Formula, Case, Method, Remark, "IR intensity gain per cell, expressed as a single line of equal peak height [km/mol]"
Si(001)-(2×1):H surface (termination intact outside the sites involved), "gain peak (mostly the symmetric Si-H stretch of SiH3 bonded to Ge) in the infrared difference spectrum (after less before, reacting groups only, field normal to the surface, 20 cm-1 line width) of the step Si2H6(g) → SiH3* + SiH3* (at neighbouring atoms of two dimers in one row (bare Ge and bare Ge)), 2.4 nm² cell", r2SCAN+rVV10, "not checked against measurements; this method's intensities are noisy on Si and Ge, and weak ones by twofold or more; the product may have lower forms", 34
(101)-oriented alpha-cristobalite SiO₂ with 4.9 Q3 Si-OH surface sites per nm², "gain peak (mostly the O-H stretch of weakly hydrogen-bonded OH bonded to Si) in the infrared difference spectrum (after less before, reacting groups only, field normal to the surface, 20 cm-1 line width) of the step O-H* + Hf(OMe)4 → O-Hf(OMe)3* + MeOH, 1.6 nm² cell", r2SCAN+rVV10, not checked against measurements; the product may have lower forms, 12